Simulation summary

Within SevenNet-l3i5 (machine-learned potential), the TaSiC2 (11-20) surface (R3m, No. 160) (4.8 Å thick film) is found to have an E_surf of 1.82 J/m^2.

Within WC, a (001) slab of vanadium dioxide(R) (5.6 Å thick film) is found to have an E_surf of 1.35 J/m^2.

Within PBEsol, the CdGePAs (11-20) surface (R3m, No. 160) (4.1 Å thick film) is found to have an E_surf of 0.28 J/m^2.

the α-quartz germania (0001) surface (P3221, No. 154) (7.6 Å thick film) was studied in PBEsol, where its E_surf equals 0.85 J/m^2.

Within PBE, the (10-10) surface of Re2N (P63/mmc) (5.0 Å film) is found to have an E_surf of 1.65 J/m^2.

the SnBeP2 (110) surface (I-42d, No. 122) (5.7 Å thick film) was studied in PBEsol, where its E_surf equals 1.04 J/m^2.

Within PBE, the beta′-ZnCu (110) surface (6.3 Å thick film) is found to have an E_surf of 1.09 J/m^2.

A (10-10) slab of molybdenum mononitride (MoN) (P63/mmc, No. 194) (9.9 Å thick film) was studied in r2SCAN, where its E_surf equals 2.15 J/m^2.

Within MEAM (force field), the (11-20) surface of L11 NiCu (R-3m) (4.9 Å film) is found to have an E_surf of 1.65 J/m^2.

Within PBE, the AlCu5 (100) surface (C2/m, No. 12) (12.7 Å thick film) is found to have an E_surf of 1.34 J/m^2.

Within PBE, the NbScSi2 (100) surface (Pmn21, No. 31) (5.5 Å thick film) is found to have an E_surf of 1.74 J/m^2.

Within PBEsol+U, the (0001) surface of ilmenite NiTiO3 (R-3) (18.4 Å film) (remark: doubtful: it includes the strain energy of another functional's geometry) is found to have an E_surf of 2.08 J/m^2.